DFT results

Experimentally, BiFeO3 (R3c) has an ordered moment of 3.8 μB (for Fe, approximate). According to DFT (r2SCAN), BiFeO₃ in #161 (ferromagnetic) has a N(E) within ~0.2 eV of EF of 0.281 states/eV per atom, a spin polarization near EF of -24.27 % and a maximum atom-resolved spin moment of 4.041 μB. According to PET-OMat-S (machine-learned potential), κ-AlCo3C in Pm-3m has a mean atomic volume of 10.3 Å^3/atom. In the lab, CaO (Fm-3m) shows a band gap of 7.03 eV. According to GW (G₀W₀@PBE), rock-salt CaO in Fm-3m has a calculated band gap of 5.95 eV. At the LAK level, ScTaO₄ in #115 (at 10 GPa) (remark: doubtful) shows a conduction-band effective mass of 0.72 m_e. At the MACE-MPA-0 (machine-learned potential) level, ZrTaSi₂ in #47 shows a mean atomic volume of 16.8 Å^3/atom. According to DFT (PBEsol), Be in #194 ((0001) biaxial strain, ε∥ = +1.6%, ε⊥ = 0) has a lowest zone-center optical phonon frequency (negative if imaginary) of 467.9 cm^-1. According to Stillinger-Weber (force field), ordered Hg₀.₅Zn₀.₅Se in #156 (biaxially strained by -1.6% in the (10-10) plane) has a mean atomic volume of 24.8 Å^3/atom. According to DFT (PBE), ordered WS₀.₅Te₁.₅ in #156 (remark: doubtful: it includes the strain energy of another functional's geometry) has a ΔEf of -0.21 eV/atom.